First-principles data

compound & space group & case & method & result \\
\hline
MnCoGa & I4mm & - & DFT (PBEsol) & density of states within about 0.2 eV of the Fermi level 0.996 states/eV per atom; mean Fermi velocity 2.278 10⁵ m/s; spin polarisation near the Fermi level -48.63 %; shear modulus (Hill average) 43.06 GPa; Young's modulus (Hill average) 114.6 GPa; elastic constant C11 112.2 GPa \\
VMnAl2 & P4/mmm & under biaxial strain of +3% in the (001) plane, other dimensions fixed & DFT (r2SCAN) & density of states within about 0.2 eV of the Fermi level 0.592 states/eV per atom; spin polarisation near the Fermi level -31.50 %; largest spin moment on one atom 3.385 μB \\